- CsAlTe₂ (cesium aluminum telluride) (I4/mcm): HSE06 hybrid DFT calculated Eg 2.7 eV
- Cs₃MoN₃ (cesium molybdenum nitride) (C2/m): r2SCAN meta-GGA net magnetic moment μ 0.0 Bohr magnetons per atom
- Hg₂RbPBr₂ (P-4m2): r2SCAN+rVV10 volume 31 Å^3/atom
- Bi₂YO₄Cl (P4/mmm): HSE06 hybrid DFT calculated minimum direct energy gap 2.79 eV